compound; system; functional; remark; result
single cobalt adatom on Ru(0001) whose surface layer is a quarter Ni; -; PBEsol; "not checked against measurements; the added element's arrangement is assumed"; hopping diffusion barrier in the easiest direction 0.508 eV
InGaZnO4 in a low-density amorphous state at 5.53 g/cm³; "Ga atom (bonded to 4 O; 3.93 Å from the defect) at an O vacancy holding one H (charge -1; as H on metal; the missing O was bonded to 1 In, 1 Ga and 1 Zn; nearest metals Ga at 1.8 Å, Zn at 1.9 Å, In at 2.6 Å, Ga at 2.8 Å and Ga at 3.4 Å)"; r2SCAN; "such values missed their lab check; a learned potential made the glass; metals trap two of the electrons, and in HSE06 such forms are almost never as stable as charge +1"; "quadrupole coupling C_Q of ⁷¹Ga 17.5 MHz; field-gradient asymmetry η 0.25"